Simulation summary

## cubic Al3BN4 (space group P-43m)
DFT-PBEsol results
remark: without LO-TO splitting
highest zone-center phonon frequency: 758 cm⁻¹

## BaAgBiS3 (space group P21/m)
DFT-PBEsol results
remark: without LO-TO splitting
highest zone-center phonon frequency: 260 cm⁻¹